First-principles data

chalcopyrite GaAgTe2, temperature: 300 by Boltzmann equation in r2SCAN+rVV10 => average lattice thermal conductivity at room temperature (r2SCAN+rVV10) 1.58 W/m-K, κ_lat along the lowest-conductivity axis (T = 300 K, BTE, r²SCAN) 1.52 W/m-K, ratio of maximum to minimum directional lattice thermal conductivity at room temperature from the Boltzmann transport equation with the r2SCAN functional 1.05, r2SCAN BTE mode-averaged phonon linewidth normalized by frequency at room temperature 3.30 %, proportion of κL due to wave-like phonon tunnelling at room temperature (Boltzmann equation, r2SCAN) 6.00 % [experiment: thermal conductivity 1 W/(m K) (chalcopyrite, 300 K)]
Co4MnVGe2 (Amm2), ISPIN = 1 by r2SCAN => density 9.00 g/cm^3, atomisation energy per atom 4.22 eV/atom, DOS(EF) 1.073 per eV per atom
AgPdSc2 (Fm-3m) by phonons alone in r2SCAN, at 300 K => r2SCAN electron mean free path at room temperature 5.1 nm
LiN3 (C2/m) by r2SCAN => density 1.90 g/cm^3, formation energy with respect to competing phases 52 meV/atom, atomisation energy per atom 4.15 eV/atom [experiment: density 1.83 g/cm³ (monoclinic)]
GaInAg2O4 (P-3m1) by r2SCAN => density 7.23 g/cm^3, formation energy with respect to competing phases 49 meV/atom, atomisation energy per atom 4.08 eV/atom
Hf2N (P42/mnm) by r2SCAN => density 13.37 g/cm^3, formation energy with respect to competing phases 13 meV/atom, atomisation energy per atom 7.19 eV/atom, DOS(EF) 0.40 per eV per atom
Re4PS8Br2 (P-1) by r2SCAN+rVV10 => E_f -0.59 eV/atom
WBO4 (I41/amd) by r2SCAN => computed minimum vertical gap between the valence and conduction bands 1.19 eV, computed Eg^SOC 0.72 eV